DFT results

[r2SCAN] scandium aluminate (C2/c), pressure: 4 GPa: unit cell dimension a = 8.733 Å, b = 5.113 Å, c-axis length = 5.055 Å, ρ_calc = 4.308 g/cc, mean nearest-neighbor separation = 1.897 Å, smallest first-neighbour distance of aluminum = 1.859 Å; vs measured: ScAlO3 (perovskite, Pnma) at ambient pressure: density = 4.28 g/cm³
[PBEsol] Cd2InSbO2 (I4/mmm), pressure: 5 GPa: unit cell dimension a = 4.295 Å, c-axis length = 11.38 Å, ρ_calc = 7.804 g/cc, mean nearest-neighbor separation = 2.338 Å, smallest first-neighbour distance of cadmium = 2.254 Å, longest Cd–neighbour distance in the first coordination sphere = 2.254 Å
[PBE] Ti2Ga (P6_3/mmc): unit cell dimension a = 4.528 Å, c-axis length = 5.468 Å, ρ_calc = 5.658 g/cc, mean nearest-neighbor separation = 2.654 Å, smallest first-neighbour distance of titanium = 2.614 Å, longest Ti–neighbour distance in the first coordination sphere = 2.950 Å; vs measured: a = 4.51, c = 5.5 Å (B8_2)
[PBE+D3(BJ)] TaMoS4 (P-6m2), at 6 GPa: unit cell dimension a = 3.172 Å, c-axis length = 11.42 Å, ρ_calc = 6.757 g/cc, mean nearest-neighbor separation = 2.412 Å, smallest first-neighbour distance of molybdenum = 2.393 Å, longest Mo–neighbour distance in the first coordination sphere = 2.393 Å